Simulation summary

| Compound | Symmetry | Method | Remark | Result |
|---|---|---|---|---|
| Ca$_2$AlCrO$_5$ | Ima2, orthorhombic | Boltzmann equation in r2SCAN | without scattering by spins | r2SCAN Boltzmann-transport lattice thermal conductivity anisotropy (highest/lowest direction) at 300 K 1.19; minimum principal component of κ$_{ph}$(300 K) from the BTE at the r²SCAN level 4.57 W m-1 K-1; average lattice thermal conductivity at 300 K from the Boltzmann transport equation with r2SCAN 5.15 W m-1 K-1 |
| SnHgCu2SeS3 | Cm, No. 8 | Boltzmann equation in r2SCAN | without scattering by electrons | r2SCAN Boltzmann-transport lattice thermal conductivity anisotropy (highest/lowest direction) at 300 K 1.40; minimum principal component of κ$_{ph}$(300 K) from the BTE at the r²SCAN level 1.46 W m-1 K-1; κ$_l$,avg at T = 300 K (r²SCAN) 1.84 W m-1 K-1 |
| Cu$_2$SiSe$_3$ | Cc, monoclinic | Boltzmann equation in r2SCAN | - | r2SCAN Boltzmann-transport lattice thermal conductivity anisotropy (highest/lowest direction) at 300 K 1.17; minimum principal component of κ$_{ph}$(300 K) from the BTE at the r²SCAN level 3.32 W m-1 K-1; mean relative phonon linewidth at 300 K (r2SCAN) 3.7 %; average lattice thermal conductivity at 300 K from the Boltzmann transport equation with r2SCAN 3.60 W m-1 K-1 |
| PdS | P4$_2$/mmc, tetragonal | Boltzmann equation in r2SCAN | without scattering by electrons | r2SCAN Boltzmann-transport lattice thermal conductivity anisotropy (highest/lowest direction) at 300 K 1.27; minimum principal component of κ$_{ph}$(300 K) from the BTE at the r²SCAN level 35.67 W m-1 K-1; κ$_l$,avg at T = 300 K (r²SCAN) 42.0 W m-1 K-1 |